{"formula": "Ni3P(101)/TeO2(101) interface", "xc": "r2SCAN+rVV10", "remark": "this method failed a lab check: work of separation", "separation work [J m-2]": 1.04}
{"formula": "Sb in place of As at the interface of TiN(001) on In0.5Ga0.5As(001)", "case": "1.44×10¹⁴ per cm²", "xc": "r2SCAN", "remark": "an idealized interface; this method failed its lab check on Si and Ge", "segregation energy from bulk In0.5Ga0.5As [eV]": -0.38}
{"formula": "Ge3N4(10-10)/InOF(101) interface", "xc": "r2SCAN+rVV10", "separation work [J m-2]": 1.42, "shortest interatomic distance across the interface [angstrom]": 1.80, "interface dipole Δ [eV]": 0.31}
{"formula": "Sn/InAs(100) Schottky contact", "xc": "r2SCAN", "areal energy density of the interface [J m-2]": 0.18}
{"formula": "Tc(0001)/WSi2(001) interface", "xc": "r2SCAN+rVV10", "separation work [J m-2]": 4.73, "shortest interatomic distance across the interface [angstrom]": 2.34, "work function difference (Tc minus WSi2) [eV]": 0.23}
{"formula": "Fddd Ag2SO4(011) on F-43m SiGe(110)", "xc": "r2SCAN+rVV10 with HSE06 band edges", "hole barrier from Ag2SO4 into SiGe [eV]": -2.99, "electron barrier from SiGe into Ag2SO4 [eV]": -0.84}
{"formula": "β-Al1.25In0.25Ga0.5O3/β-Al0.5Ga1.5O3 heterojunction (substrate: β-Ga2O3(−201))", "xc": "a dielectric-dependent hybrid+SOC", "remark": "this method failed a lab check: barrier for holes", "hole barrier from β-Al1.25In0.25Ga0.5O3 into β-Al0.5Ga1.5O3 [eV]": -0.106}
{"formula": "Au(111) on Mg-ended MgB2(0001) (aluminium diboride structure)", "xc": "r2SCAN+rVV10", "remark": "this method failed its lab check", "ideal work of separation (W_sep) [J m-2]": 3.21, "W_adh (upper limit 2 × metal surface energy) [J m-2]": 2.45, "wetting angle [°]": 0}
{"formula": "Cr3Ga/SiGe(100) Schottky contact", "xc": "r2SCAN with HSE06 band edges", "remark": "this method failed its lab check", "n-type Schottky barrier [eV]": 0.66, "p-type Schottky barrier [eV]": 0.37}
{"formula": "CuAlTe2(103) with an AgGaTe2(103) overlayer, lattice match 2", "xc": "r2SCAN+rVV10 with dielectric-dependent hybrid r2SCAN band edges", "remark": "not checked against measurements", "hole barrier from AgGaTe2 into CuAlTe2 [eV]": 0.07, "electron barrier from CuAlTe2 into AgGaTe2 [eV]": -1.01}
{"formula": "I4/mmm NbPd3(001) on F-43m AlAs(110)", "xc": "r2SCAN+rVV10", "shortest interatomic distance across the interface [angstrom]": 2.36, "interface dipole Δ [eV]": 0.54}
{"formula": "CaZnF4(001) with a zinc-blende BN(100) overlayer", "xc": "r2SCAN+rVV10 with HSE06 band edges", "hole barrier from BN into CaZnF4 [eV]": 2.55, "electron barrier from CaZnF4 into BN [eV]": 0.52}
{"formula": "TiRe(110)/NbAu2(10-11) interface", "xc": "r2SCAN+rVV10", "separation work [J m-2]": 4.21, "shortest interatomic distance across the interface [angstrom]": 2.48, "work function difference (TiRe minus NbAu2) [eV]": 0.00}
{"formula": "CuBSe2(103) with a CuAlS2(103) overlayer", "xc": "r2SCAN+rVV10", "remark": "not checked against measurements", "hole barrier from CuAlS2 into CuBSe2 [eV]": -0.66, "electron barrier from CuBSe2 into CuAlS2 [eV]": -0.07}
{"formula": "WSi2(101) on a ScNiSb(110) substrate", "xc": "r2SCAN+rVV10 with HSE06 band edges", "remark": "this method failed a lab check: a barrier's change between two metals on one substrate", "n-type Schottky barrier [eV]": 0.18, "p-type Schottky barrier [eV]": 0.18}
{"formula": "Sb substituting for Ge or Si at the NiSi0.5Ge0.5(010)/Si0.5Ge0.5(001) interface", "case": "areal density 1.62 × 10¹⁴ cm⁻²", "xc": "r2SCAN", "remark": "the reference site may not be converged; an idealized interface; this method failed its lab check", "segregation energy from bulk Si0.5Ge0.5 [eV]": -0.86, "segregation energy from bulk NiSi0.5Ge0.5 [eV]": -0.55, "ΔE for solute transfer (bulk Si0.5Ge0.5 → bulk NiSi0.5Ge0.5) [eV]": -0.31}
{"formula": "Mo(110)/olivine-type BeAl2O4(100)", "xc": "r2SCAN+rVV10", "remark": "this method failed a lab check: a work of adhesion's change between two substrates", "ideal work of separation (W_sep) [J m-2]": 1.89, "W_adh (upper limit 2 × metal surface energy) [J m-2]": 1.89, "wetting angle [°]": 116}
{"formula": "Sr2GeSe4(100) with a GaP(110) overlayer", "xc": "r2SCAN+rVV10 with HSE06 band edges", "hole barrier from GaP into Sr2GeSe4 [eV]": 1.06, "electron barrier from Sr2GeSe4 into GaP [eV]": 0.63}
{"formula": "t-ZrO2(001)/body-centered cubic W(100) interface", "xc": "r2SCAN+rVV10", "remark": "this method missed its lab check", "film's through-thickness static dielectric constant κ": 17.5}
{"formula": "TiTe2(0001)/Ba3SiO5(112) interface", "xc": "r2SCAN+rVV10", "shortest interatomic distance across the interface [angstrom]": 3.37, "interface dipole Δ [eV]": 2.43}
{"formula": "Ge/In0.4375Al0.0625Ga0.5P heterojunction (substrate: GaAs(110))", "xc": "HSE06+SOC", "remark": "this method failed a lab check: barrier for electrons", "electron barrier from Ge into In0.4375Al0.0625Ga0.5P [eV]": 0.307}
{"formula": "Zn dopant on the interfacial Ga site of the NiAl(001)/GaAs(001) contact", "case": "areal density 1.56 × 10¹⁴ cm⁻²", "xc": "r2SCAN", "remark": "a nearly equal site gives another shift; a lone dopant may differ; an idealized interface; this method failed its lab check on Si and Ge", "Schottky barrier height change for electrons relative to the clean interface [eV]": 0.03}
{"formula": "VPt3/Ga2AsP(110) Schottky contact", "xc": "r2SCAN with HSE06 band edges", "remark": "this method failed its lab check", "n-type Schottky barrier [eV]": 1.06, "p-type Schottky barrier [eV]": 0.75}
{"formula": "CoGa/O-terminated diamond(100) Schottky contact", "xc": "r2SCAN with HSE06 band edges", "remark": "this method failed its lab check", "n-type Schottky barrier [eV]": 3.55, "p-type Schottky barrier [eV]": 1.75}
{"formula": "CuBr(110)/Si(110) interface, lattice match 3", "xc": "r2SCAN+rVV10", "separation work [J m-2]": 1.24, "shortest interatomic distance across the interface [angstrom]": 2.22, "interface dipole Δ [eV]": -0.41}
{"formula": "Fm-3m TaN(100) on I4/mmm Ca4As2O(001)", "xc": "r2SCAN+rVV10", "shortest interatomic distance across the interface [angstrom]": 2.63, "interface dipole Δ [eV]": 0.52}
{"formula": "Au(111)/Y-terminated aluminium diboride-type YB2(0001)", "xc": "r2SCAN+rVV10", "film–substrate separation [angstrom]": 2.53}
{"formula": "TiB/SiGe(100) Schottky contact", "xc": "r2SCAN with HSE06 band edges", "remark": "this method failed its lab check", "n-type Schottky barrier [eV]": 0.59, "p-type Schottky barrier [eV]": 0.44}
{"formula": "Rh(111)/Mg-terminated cubic perovskite-type KMgF3(001)", "xc": "r2SCAN+rVV10", "remark": "this method failed a lab check: a work of adhesion's change between two substrates", "ideal work of separation (W_sep) [J m-2]": 0.63, "W_adh (upper limit 2 × metal surface energy) [J m-2]": 0.63, "wetting angle [°]": 140}
{"formula": "YNiSb(100)/BaS(100) interface", "xc": "r2SCAN+rVV10", "separation work [J m-2]": 1.36, "shortest interatomic distance across the interface [angstrom]": 2.50, "interface dipole Δ [eV]": 1.86}
{"formula": "amorphous Nb0.8Hf0.2O2.06N0.23/GaN stack", "xc": "r2SCAN with hybrid band edges", "remark": "a learned potential made the glass", "hole barrier height [eV]": 0.671}
{"formula": "Cr3Ga/c-BN(110) Schottky contact", "xc": "r2SCAN with HSE06 band edges", "remark": "this method failed its lab check", "n-type Schottky barrier [eV]": 3.12, "p-type Schottky barrier [eV]": 2.67}